{"compound": "GaAl3P4", "space_group": "P-43m", "system": "Co on Ga's site, an ordered alloy", "method": "HSE", "nearest-neighbor Co-P distance (charge state +1) [Å]": 2.31, "Δr(Co) from the lattice site, q = +1 [Å]": 0.02, "nearest-neighbor Co-P distance (charge state 0) [Å]": 2.33, "Δr(Co) from the lattice site, q = 0 [Å]": 0.00, "nearest-neighbor Co-P distance (charge state -1) [Å]": 2.35, "Δr(Co) from the lattice site, q = -1 [Å]": 0.00}